DFT results

Calculations on an amorphous HfO2 layer between (111)-oriented TiN electrodes with an added O coverage of 5.2 nm⁻² (interface 1) with HSE06 (remark: one small model of the interface; run without spin; this method failed its lab check) yield an electron barrier from the Fermi level to the oxide's CBM of 0.58 eV.
With LAK, we obtain for a stack of monoclinic HfO2(010) between W(110) electrodes with 5.6 more O per nm² (interface 2) (remark: one small model of the interface; the same calculation in HSE06 failed its lab check) an electron barrier from the Fermi level to the oxide's CBM of 1.65 eV.